Calculated properties

Task: estimate the r²SCAN result for tetragonal Zr4NiPt (I422).
Answer: average Bader volume of Zr 18.4 Å³, average Bader volume of Ni 17.9 Å³ and average Bader volume of Pt 24.7 Å³

Task: estimate the r²SCAN+rVV10 result for tetragonal Cs3Nb2OCl10 (I4/mmm).
Answer: average Bader volume of Cs 36.2 Å³, average Bader volume of Nb 11.0 Å³, average Bader volume of O 15.0 Å³ and average Bader volume of Cl 31.8 Å³

Task: estimate the r²SCAN+rVV10 result for orthorhombic USCl3 (Imma).
Answer: average Bader volume of U 18.1 Å³, average Bader volume of S 31.1 Å³ and average Bader volume of Cl 31.0 Å³

Q: What does r²SCAN+rVV10 give for triclinic C14H11Cl3N4O2 (P-1)?
A: The average Bader volume of C is 8.5 Å³, the average Bader volume of H is 6.0 Å³, the average Bader volume of O is 17.4 Å³, the average Bader volume of N is 12.5 Å³ and the average Bader volume of Cl is 29.1 Å³.

Q: What does r²SCAN give for hexagonal Zr6RhAs2 (P-62m)?
A: The average Bader volume of Zr is 17.3 Å³, the average Bader volume of Rh is 25.1 Å³ and the average Bader volume of As is 25.4 Å³.

Task: estimate the r²SCAN+U result for trigonal Tl3NiMn2Cl9 (P-3m1).
Answer: average Bader volume of Tl 30.5 Å³, average Bader volume of Ni 10.2 Å³, average Bader volume of Mn 10.9 Å³ and average Bader volume of Cl 27.0 Å³

Q: What does r²SCAN give for TiGe2O6 (C2/c)?
A: The average Bader volume of Ti is 7.1 Å³, the average Bader volume of Ge is 7.5 Å³ and the average Bader volume of O is 15.5 Å³.

Task: estimate the r²SCAN result for trigonal AgZnScCl6 (P-31c).
Answer: average Bader volume of Ag 20.0 Å³, average Bader volume of Zn 10.3 Å³, average Bader volume of Sc 9.6 Å³ and average Bader volume of Cl 28.1 Å³